Simulation summary

cubic GaP(110) covered by body-centered tetragonal In(110), lattice match 2 by r2SCAN+rVV10 with HSE06 band edges (remark: this method failed a lab check: a barrier's change between two metals on one substrate) -> Schottky barrier Φ_n 1.41 eV, Schottky barrier Φ_p 0.800 eV; vs expt.: In on GaP: Schottky barrier for holes = 1.04 eV ((110) face, laterally homogeneous, image-force corrected, I/V)
C15 ErPt2, (2 1 1)-oriented surface by r2SCAN -> workfunction 4.08 eV
Ca2N/1L-WS2 by r2SCAN+rVV10 with HSE06 band edges (remark: this method failed a lab check: a barrier's change between two contacts, against spectra) -> Schottky barrier Φ_n 0.440 eV, Schottky barrier Φ_p 1.63 eV
P63/mmc WSe2(0001) on R-3m Ba3V2O8(0001) by r2SCAN+rVV10 -> interfacial work of separation 0.329 J/m2, minimum distance across the interface d_min 3.57 Å, interfacial dipole energy 0.400 eV